DFT results

At the r²SCAN+rVV10 level, Sn4Sb3 (R-3m, no. 166) shows a bulk modulus K of 48 GPa.

According to r²SCAN, Mg4Zn3O7 (I4/mmm, no. 139) has a bulk modulus K of 178 GPa.

According to r²SCAN, Ba2GeN2 (P42/mbc, no. 135) has a bulk modulus K of 52 GPa.

According to GGA-PBEsol, SbAs3O6 (P212121, no. 19) has a bulk modulus K of 20 GPa.

According to r²SCAN, AcVO4 (P21/c, no. 14) has a bulk modulus K of 98 GPa.

At the r²SCAN level, Ta3Co3GaSiAs (P212121, no. 19) shows a bulk modulus K of 234 GPa.

At the r²SCAN+rVV10 level, TmPS (Pnma) shows a bulk modulus K of 95 GPa.

At the r²SCAN+rVV10 level, Cs2YBiS4 (P2/c, no. 13) shows a bulk modulus K of 45 GPa.

At the r²SCAN level, La3Cu5 (R-3m, no. 166) shows a bulk modulus K of 53 GPa.

At the r²SCAN level, W2Pt4Cu (I4/mmm) shows a bulk modulus K of 263 GPa.

According to r²SCAN+rVV10, Li2HgS2 (C2/m, no. 12) has a bulk modulus K of 30 GPa.

According to r²SCAN, TiMnSb (Pnma, no. 62) has a bulk modulus K of 74 GPa.

At the r²SCAN level, LiSm2CuO2Se2 (P-4m2, no. 115) shows a bulk modulus K of 80 GPa.

At the r²SCAN level, Zr2Ti3Si4 (Pnma, no. 62) shows a bulk modulus K of 152 GPa.

According to r²SCAN, V2Tc (P-3m1, no. 164) has a bulk modulus K of 248 GPa.

According to r²SCAN, Mg2Ir2Zn (Immm, no. 71) has a bulk modulus K of 124 GPa.

At the r²SCAN level, Li2Ti4N5 (P-3m1, no. 164) shows a bulk modulus K of 84 GPa.

According to r²SCAN, Pr2Ni17 (P63/mmc, no. 194) has a bulk modulus K of 159 GPa.

At the r²SCAN+rVV10 level, BiIrS3 (Pnma, no. 62) shows a bulk modulus K of 70 GPa.

At the r²SCAN+rVV10 level, LiAcMo6Se6S2 (P1, no. 1) shows a bulk modulus K of 82 GPa.

At the r²SCAN level, Th5Si4 (P6/mmm, no. 191) shows a bulk modulus K of 96 GPa.

At the r²SCAN+rVV10 level, CsMgSc23Hf6Se32S16 (P2/m, no. 10) shows a bulk modulus K of 24 GPa.

According to r²SCAN, Pd2AlGe (P21, no. 4) has a bulk modulus K of 152 GPa.

At the r²SCAN level, Ta48CrSi15 (P1) shows a bulk modulus K of 218 GPa.